## Ti5SnC6 (titanium tin carbide) [C2/m]
SevenNet-0 (machine-learned potential) results
incompressibility: 235 GPa